The perfect basal screw dislocation in AlN (P63mc) (Burgers vector 1/3⟨11-20⟩, line along ⟨11-20⟩, core structure: shuffle set, in the middle of a six-membered ring, dipole array with cores 15 Å apart) was studied in DFT-r2SCAN (remark: not checked against measurements), where its minimum Al-N bond length in the core equals 1.84 Å and its upper limit of the aluminum–nitrogen bond lengths at the core equals 2.08 Å.